First-principles data

HSE06-D3(BJ)//r2SCAN+rVV10 predicts that the reaction O-H* + MoF6 → O-MoF5* + HF on aminated monoclinic HfO2(001), with 3.8 bridging NH2 and 3.8 bridging OH per nm² (1.06 nm² cell) (remark: not checked against measurements; the slab has a lower form) has an adsorbed-product state energy with respect to the isolated reactants of -0.82 eV, a reaction energy to the fully separated products, referenced to the separated reactants of -0.24 eV and a product desorption energy of 0.59 eV.